Calculated properties

ScTiIrNi (1 1 0) surface (space group F4̄3m, #216), 4.4 Å thick by rev-vdW-DF2 (remark: doubtful: it includes the strain energy of another functional's geometry) → surface formation energy 1.6 J/m²
Ti₃Ru (0 1 0) surface (space group Cmcm, #63), 13.3 Å thick by HSE (remark: doubtful: it includes the strain energy of another functional's geometry) → surface formation energy 2.1 J/m²
InGaAl₃Sb₅ (112̄0) surface (space group R3m, #160), 4.4 Å thick by r2SCAN+SOC (remark: doubtful: it includes the strain energy of another functional's geometry) → surface formation energy 0.5 J/m²
IrRhCoAl₃ (1 1 0) surface (space group P4mm, #99), 4.2 Å thick by HSE (remark: doubtful: it includes the strain energy of another functional's geometry) → surface formation energy 2.1 J/m²
Ba₂Ca₇ (0001) surface (space group P3̄1m, #162), 9.7 Å thick by DFT-LDA (remark: doubtful: it includes the strain energy of another functional's geometry) → surface formation energy 0.5 J/m²
cubic NaO₃Cl (1 1 0) surface, 9.3 Å thick by r²SCAN → surface formation energy 0.3 J/m²
YRh₂B₂C (1 0 0) surface (space group I4/mmm, #139), 9.4 Å thick by r2SCAN+SOC (remark: doubtful: it includes the strain energy of another functional's geometry) → surface formation energy 2.0 J/m²
HgGaSbTe (112̄0) surface (space group R3m, #160), 6.6 Å thick by N12-SX (remark: doubtful: it includes the strain energy of another functional's geometry) → surface formation energy 0.3 J/m²
TaMo (space group C2/m), (100) surface, 4.0 Å film by EAM (force field) → surface formation energy 2.6 J/m²
Ti₃MoAl₂ (101̄0) surface (space group P3̄m1, #164), 11.6 Å thick by r2SCAN+rVV10 → surface formation energy 2.6 J/m²
PdSn (101̄0) surface (space group P6₃/mmc, #194), 14.1 Å thick by PET-MAD-S 1.6 (machine-learned potential) → surface formation energy 0.9 J/m²
Ba₄SbTe₂Cl (1 0 0) surface (space group I4/mmm, #139), 10.3 Å thick by MACE-MPA-0 (machine-learned potential) → surface formation energy 0.2 J/m²
Cu₂InSn (0 0 1) surface (space group Pmmn, #59), 14.2 Å thick by DFT-LDA (remark: doubtful: it includes the strain energy of another functional's geometry) → surface formation energy 1.0 J/m²
Hf₅TiN₅ (1 0 0) surface (space group C2/m, #12), 4.7 Å thick by HSEsol (remark: doubtful: it includes the strain energy of another functional's geometry) → surface formation energy 3.4 J/m²
Ti₅ZnGa₂ (1 0 0) surface (space group I4/mmm, #139), 4.0 Å thick by DFT-LDA (remark: doubtful: it includes the strain energy of another functional's geometry) → surface formation energy 2.1 J/m²
Ga₄BP₄Sb (112̄0) surface (space group R3m, #160), 3.8 Å thick by GGA-PBEsol → surface formation energy 0.4 J/m²
Pt2Cu3Al2 (space group R3m), (11-20) surface, 4.1 Å film by DFT-LDA (remark: doubtful: it includes the strain energy of another functional's geometry) → surface formation energy 2.2 J/m²
La2YIn3Te6 (space group C2/m), (010) surface, 6.7 Å film by DFT-LDA (remark: doubtful: it includes the strain energy of another functional's geometry) → surface formation energy 0.7 J/m²
Rb₃As₂ (1 1 0) surface (space group C2/c, #15), 12.6 Å thick by MACE-MPA-0 (machine-learned potential) → surface formation energy 0.2 J/m²
Mg₄RhAu₂Ag (112̄0) surface (space group R3̄m, #166), 4.5 Å thick by PET-MAD-S 1.6 (machine-learned potential) → surface formation energy 1.1 J/m²
BaMg₂AgSi (1 0 0) surface (space group I4mm, #107), 9.1 Å thick by r2SCAN+SOC → surface formation energy 0.8 J/m²
Sr₂ZrO₄ (0 1 0) surface (space group Pbam, #55), 10.2 Å thick by r²SCAN → surface formation energy 1.3 J/m²
Hf₄CN₃ (1 1 0) surface (space group P4/mmm, #123), 11.3 Å thick by GGA-PBEsol → surface formation energy 1.8 J/m²
Mn3Ga2Al (space group Cmmm), (100) surface, 7.6 Å film by SevenNet-l3i5 (machine-learned potential) → surface formation energy 1.2 J/m²